crystal	space group	case	theory	result
hcp metallic rhodium	-	at 1.5 gigapascals	DFT-PBEsol	DOS within ~0.2 eV of EF 1.603 states/eV per atom; average Fermi velocity 3.929 10⁵ m/s
HfZr₂NbO₈	P4̄m2	-	MACE-MPA-0 (machine-learned potential)	lowest optical phonon frequency at Γ (imaginary shown as negative) -70.99 cm⁻¹